Calculated properties

We ran RPBE//r2SCAN+rVV10 on the reaction Ta-O-H* + AlMe3 → Ta-O-AlMe2* + CH4 (next cycle's ligand exchange; following O-H* + TaCl5 → O-TaCl4* + HCl and then O-TaCl4* + H2O → O-TaCl3(OH)* + HCl and then O-TaCl3(OH)* + H2O → O-TaCl2(OH)2* + HCl and then O-TaCl2(OH)2* + H2O → O-TaCl(OH)3* + HCl and then O-TaCl(OH)3* + H2O → O-Ta(OH)4* + HCl; the grafted Ta is bonded to one O and one OH of the surface) on α-cristobalite SiO2(101) with 4.9 single silanols per nm² (1.63 nm² cell) (remark: not checked against measurements) and found that its pre-reaction adsorption energy (negative = energetically favorable) is -0.49 eV, its energy of the separated products relative to the separated reactants is -1.71 eV, its reaction energy at the best site found, after byproduct desorption and relative to the separated reactants is -2.16 eV, its net energy change for adsorption plus surface reaction, starting from separated reactants and excluding product desorption is -1.66 eV and its energy cost of releasing the product molecule from the surface into the gas phase is -0.05 eV.
We ran HSE06-D3(BJ)//r2SCAN+rVV10 with a CCSD(T) cluster correction on the etch step (*Si)GeH2Cl + H2O(g) → *SiH + GeH2Cl(OH)(g) (H2O breaking the last Ge-Si back bond) on H-covered Si(111) with one adatom bound to each topmost Si (periodic slab with a lateral area of 1.15 nm²) (remark: not checked against measurements) and found that its energy of adsorption before reaction (negative = favourable) is -0.21 eV, its energy of the separated products relative to the separated reactants is 0.36 eV, its energy of reaction from infinitely separated reactants to surface-bound products prior to desorption is 0.11 eV and its energy required to desorb the volatile reaction product is 0.25 eV.
We ran rev-vdW-DF2//r2SCAN+rVV10 on the reaction SiF4(g) → SiF3* + F* (dissociative adsorption) at the two atoms of one dimer (bare Ge and bare Ge) on otherwise H-passivated Ge(001)-2×1 surface (2.56 nm² slab cell) (remark: not checked against measurements) and found that its ΔE$_{ads}$ before reaction (negative if bound) is -0.22 eV and its ΔE$_{rxn}$ from the separated reactants to the product is -0.38 eV.